Simulation summary

crystal, symmetry, method, remark, calculated VBM–CBM gap [eV]
Na2InGaBr4, P2/m, HSE06 hybrid DFT, -, 3.01
half-Heusler TbPtSb, -, GW (G0W0 from r²SCAN), 4f levels left out, 0.62
Sr3CoTa2O9, No. 164, HSE06 hybrid DFT, -, 3.41
TlCaFeCl5, No. 15, HSE06 hybrid DFT, -, 3.68
TiCoPtIn, No. 216, HSE06 hybrid DFT, -, 0.00
ErCu(TeO3)2Cl, No. 14, r2SCAN meta-GGA, 4f levels left out, 1.92
C9H8F7NSi, P-1, HSE06 hybrid DFT, -, 3.88
Zr3Co4Ge2Si2, No. 71, r2SCAN meta-GGA, -, 0.00